Simulation summary

| Crystal | Space group | System | Functional | Remark | Result |
|---|---|---|---|---|---|
| α-quartz silicon(IV) oxide | P3₂21 | Kᵢ defect, charge 0, spin 1/2, about C1 symmetry, nucleus: O with 2 Si at 1.60 to 1.62 Å, 3.32 Å from the atom with the most spin | HSE06 hybrid DFT | this charge is never the stable one | ¹⁷O isotropic hyperfine coupling constant -7.46 MHz; ¹⁷O dipolar hyperfine coupling T (A∥ = a_iso + 2T) -0.78 MHz; ¹⁷O quadrupolar coupling constant CQ -5.43 MHz; EFG asymmetry parameter η 0.16; N↑ − N↓ in the atom's Voronoi cell 0.013 electrons; net s-electron spin within the atom's projector augmented-wave sphere 0.001 electrons |
| amorphous oxide with a metal composition of In:Ga:Zn = 1:3:2 | - | Zn atom (bonded to 4 O; 3.92 Å from the defect) at interstitial H (charge -1; as H on metal; nearest metals In at 1.9 Å, Ga at 1.9 Å, Zn at 2.0 Å, Ga at 3.1 Å and Ga at 3.3 Å) | r2SCAN meta-GGA | such values missed their lab check; a learned potential made the glass; usually not the lowest form at this charge | ⁶⁷Zn C_Q 25.4 MHz; EFG asymmetry parameter η 0.25 |